DFT-HSE06 gives interstitial O near the interface of SiO2 on Si(001) under 1.5% biaxial compression (6.0 Å from interface 1 in a-SiO2, bonded to 2 Si for q = 0 and to 2 Si for q = -2) (remark: one site in one model; shallow levels aren't counted; probably a metastable form; the defect moves or rebonds away from this site; its depth differs with its charge) a stable charge across the gap of Si of -2 e.